{"compound": "Ia-3 In2O3 containing 1.9×10²¹ Pb atoms/cm³ in place of 6.25% of the In atoms", "system": "ordered array of neutral impurities, 6 nearest-neighbor O, pure host's r2SCAN lattice, local symmetry 2, spin-orbit coupling neglected", "method": "TASK on r2SCAN geometries", "remark": "not checked against measurements; another form is close in energy, and other methods may prefer it; its carriers are neither clearly free nor bound", "mean energy of the minority-spin Pb s level in the conduction band (above the valence band edge) [eV]": 3.00, "bottom of the minority-spin Pb s level in the conduction band (above the valence band edge) [eV]": 2.69, "top of the minority-spin Pb s level in the conduction band (above the valence band edge) [eV]": 3.12, "filling of the minority-spin Pb s level in the conduction band [%]": 0.0, "share on Pb of the minority-spin Pb s level in the conduction band [%]": 36}